Calculations on Ca₄GeTe₄Se (space group I4) with PET-OMAD-S (machine-learned potential) yield a ΔEf of -1.38 eV atom⁻¹.
With r2SCAN, we obtain for BaDy₂NiO₅ (space group Immm) a theoretical bandgap energy of 0.62 eV.
Calculations on SrMg₃ZnO₅ (space group Cm) with r2SCAN yield an electron effective mass of 0.37 m_0.
Calculations on K₂CdSbH(010) (space group P2₁/m) (4.8-Å-thick slab) with HSE06 yield a surface energy σ of 0.26 J/m2.